DFT results

crystal; symmetry; theory; remark; ΔH_mix relative to Mn₃Ge₂ (R3̄m) and Mn₃Si₂ (R3̄m) [meV/atom]
rhombohedral Mn₃SiGe; R3̄m; LDA; doubtful: it includes the strain energy of another functional's geometry; -4.931